Calculated properties

* Mo$_{3}$VS$_{6}$Se$_{2}$ (space group Pm), neutral Se-on-S antisite defect (site 2 of 6), 24-atom cell, from the pure elements: PET-OMAD-S (machine-learned potential) (remark: doubtful: it includes the strain energy of another functional's geometry) formation energy E$_{f}$ 0.4 eV
* Ba$_{3}$SiO (space group Imma), neutral Ba vacancy (site 1 of 2), 30-atom cell, from the pure elements: MS-PBEl (remark: doubtful: it includes the strain energy of another functional's geometry) formation energy E$_{f}$ 1.7 eV
* AgC$_{4}$NH$_{3}$I (space group P$\bar{1}$), neutral I vacancy, 60-atom cell, from the pure elements: r2SCAN+rVV10 (remark: doubtful: it includes the strain energy of another functional's geometry) formation energy E$_{f}$ 3.1 eV
* Na2LiTlCl6 (space group R3), neutral Na vacancy (site 1 of 2), 40-atom cell, from the pure elements: DFT-LDA (remark: doubtful: it includes the strain energy of another functional's geometry) formation energy E$_{f}$ 5.3 eV
* Li$_{3}$AlGa$_{2}$O$_{6}$ (lithium aluminum gallium oxide) (space group Cm), neutral O vacancy (site 2 of 4), 36-atom cell, from the pure elements: HSE06 hybrid DFT formation energy E$_{f}$ 3.1 eV
* Ta-Nb-Ru-Rh compound TaNbRu$_{4}$Rh$_{2}$ (space group Pmm2), neutral Ru vacancy (site 4 of 4), 32-atom cell, from the pure elements: r2SCAN meta-GGA formation energy E$_{f}$ 2.2 eV
* PbCd$_{3}$S$_{4}$ (lead cadmium sulfide) (space group Pm), neutral Cd vacancy (site 1 of 3), 32-atom cell, from the pure elements: r2SCAN meta-GGA formation energy E$_{f}$ 3.2 eV
* SrCa$_{4}$S$_{5}$ (strontium calcium sulfide) (space group C2/m), neutral Ca vacancy (site 2 of 2), 30-atom cell, from the pure elements: BLYP (remark: doubtful: it includes the strain energy of another functional's geometry) formation energy E$_{f}$ 7.3 eV
* Mg-Y-Ir compound Mg$_{3}$Y$_{4}$Ir (space group P4/mmm), neutral Ir vacancy, 32-atom cell, from the pure elements: DFT (PBEsol) formation energy E$_{f}$ 1.9 eV
* BaO$_{6}$Br$_{2}$ (space group C2/c), neutral O vacancy (site 1 of 3), 36-atom cell, from the pure elements: optB88-vdW (remark: doubtful: it includes the strain energy of another functional's geometry) formation energy E$_{f}$ 0.8 eV
* Hf-Ag-Sn compound Hf$_{5}$AgSn$_{3}$ (space group P6$_{3}$/mcm), neutral Hf-on-Sn antisite defect, 36-atom cell, from the pure elements: DFT (PBEsol) formation energy E$_{f}$ 1.8 eV
* Mg2Pd5Au5 (space group C2/m), neutral Pd vacancy (next to 8 Au, 2 Mg and 2 Pd), 36-atom cell, from the pure elements: MACE-MPA-0 (machine-learned potential) formation energy E$_{f}$ 1.0 eV
* SrZnC2N4 (space group P21/m), neutral Zn vacancy, 32-atom cell, from the pure elements: DFT-LDA (remark: doubtful: it includes the strain energy of another functional's geometry) formation energy E$_{f}$ 4.9 eV
* Zr-Ir compound ZrIr$_{7}$ (space group Fm$\bar{3}$m), neutral Ir vacancy (next to 10 Ir and 2 Zr), 32-atom cell, Ir-rich: HSE06 hybrid DFT (remark: doubtful: it includes the strain energy of another functional's geometry) formation energy E$_{f}$ 2.5 eV
* Mg-Pd-Ga compound MgPd$_{5}$Ga (space group P4/mmm), neutral Mg-on-Pd antisite defect (12-fold site), 28-atom cell, from the pure elements: r2SCAN meta-GGA formation energy E$_{f}$ -1.3 eV
* Cd$_{2}$SSe (space group Pmm2), neutral S vacancy (site 2 of 2), 24-atom cell, from the pure elements: r2SCAN meta-GGA (remark: doubtful: it includes the strain energy of another functional's geometry) formation energy E$_{f}$ 3.1 eV
* Pt-Ni-Ag-Cu compound Pt$_{2}$NiAgCu$_{8}$ (space group P2/m), neutral C interstitial defect, 24-atom cell, from the pure elements: DFT (PBEsol) formation energy E$_{f}$ 1.3 eV
* MoSi (space group P4/nmm), neutral Mo vacancy, 32-atom cell, Mo-rich: HSE06 hybrid DFT (remark: doubtful: it includes the strain energy of another functional's geometry) formation energy E$_{f}$ 3.8 eV
* Ba-Pt-Ni compound Ba$_{2}$PtNi (space group R3m), neutral H interstitial defect, 28-atom cell, from the pure elements: r2SCAN+rVV10 (remark: doubtful: it includes the strain energy of another functional's geometry) formation energy E$_{f}$ -0.6 eV
* Mg$_{3}$Cd$_{2}$ZnTe$_{6}$ (magnesium cadmium zinc telluride) (space group P$\bar{4}$m2), neutral Cd vacancy, 48-atom cell, from the pure elements: PBEsol+D3 (remark: doubtful: it includes the strain energy of another functional's geometry) formation energy E$_{f}$ 2.7 eV
* Ru-Pt-Ga compound RuPtGa$_{2}$ (space group P4/mmm), neutral Ga-on-Ru antisite defect, 32-atom cell, from the pure elements: PET-OMAD-S (machine-learned potential) formation energy E$_{f}$ 1.9 eV
* LuWO$_{4}$Cl (space group P$\bar{1}$), neutral O vacancy (site 1 of 4), 28-atom cell, from the pure elements: vdW-DF (remark: doubtful: it includes the strain energy of another functional's geometry) formation energy E$_{f}$ 5.4 eV
* Sr$_{3}$Ta$_{4}$O$_{12}$ (strontium tantalum oxide) (space group Im$\bar{3}$), neutral Ta vacancy, 38-atom cell, from the pure elements: HSE06 hybrid DFT (remark: doubtful: it includes the strain energy of another functional's geometry) formation energy E$_{f}$ 6.1 eV
* InAl$_{2}$NP$_{2}$ (space group I$\bar{4}$m2), neutral Al-on-P antisite defect, 30-atom cell, from the pure elements: DFT-LDA (remark: doubtful: it includes the strain energy of another functional's geometry) formation energy E$_{f}$ 3.1 eV